Simulation summary

Si0.5Ge0.5(100)-(2×1), with one H on each dimer atom, etch step (*Ge)(*GeH)(*Si)SiH + HF(g) → (*Ge)(*Si)SiHF + *GeH2 (HF breaking the Si-Ge dimer bond), at a site where one Si atom starts bonded to H at 1.49, Si at 2.36, Ge at 2.40, Ge at 2.45 Å, 1.22 nm² cell; transition-state theory on RPBE//r2SCAN+rVV10 (remark: r2SCAN+rVV10 missed its lab check on barriers; one random arrangement of the alloy); log10 of the rate of crossing the barrier in s⁻¹ (from the gas at 1 Torr, per free site, 25 °C) -20.4; log10 of the rate of crossing the barrier in s⁻¹ (from the gas at 1 Torr, per free site, 250 °C) -10.2; log10 of the rate of crossing the barrier in s⁻¹ (from the gas at 1 Torr, per free site, 600 °C) -4.6
SiO$_{2}$ film on the Si(001) substrate in model 2, Si dangling bond (backed by two O and one Si) (charge +1; at the interface; nearest its centre are Si at 0.0 Å, O at 1.6 Å and O at 1.6 Å) in a stack; PBEsol on HSE06 geometries (remark: atoms' shifts narrowly missed their lab check; one small model of the interface; the defect has rebonded away from its first site); initial-state Si 2p binding-energy shift caused by the defect (one atom 0.0 Å from the defect's centre) 0.90 eV; initial-state O 1s binding-energy shift caused by the defect (one atom 1.6 Å from the defect's centre, the lower in value of 2 sorts there) 0.35 eV; initial-state O 1s binding-energy shift caused by the defect (one atom 1.6 Å from the defect's centre, the higher in value of 2 sorts there) 0.44 eV; initial-state O 1s binding-energy shift caused by the defect (one atom 1.7 Å from the defect's centre) 0.35 eV; initial-state Si 2p binding-energy shift caused by the defect (one atom 2.4 Å from the defect's centre) 0.26 eV; initial-state Si 2p binding-energy shift caused by the defect (one atom 3.1 Å from the defect's centre, the lower in value of 2 sorts there) 0.17 eV
the gas-phase dissociative electron attachment e⁻ + NtBu → (CH3)2CN + CH3⁻, parent molecule: tert-butylnitrene; CCSD(T)//ωB97X-D3(BJ) (remark: not checked against measurements); thermochemical threshold energy at 0 K 0.70 eV
amorphous phase of In-Ga-Zn-O with 1:1:4 cation stoichiometry, Zn atom (bonded to 4 O at 1.94 to 2.07 Å), melt-quench model no. 1, without defects; HSE06 on r2SCAN geometries (remark: such values missed their lab check; a learned potential made the glass); quadrupole coupling C_Q of ⁶⁷Zn -22.6 MHz